single adatom of Cu on Mo(110) with one quarter of its top-layer sites taken by Cr / DFT (PBEsol) (remark: the added element's arrangement is assumed) / d_min(adatom–Cr) at the lowest-energy adsorption site 2.36 Å / Δz from the clean surface's topmost atom, at the most stable binding site 1.71 Å / Bader charge at the most stable site -0.30 e / unsigned Hirshfeld spin moment of the adatom in its ground-state adsorption site 0.00 Bohr magnetons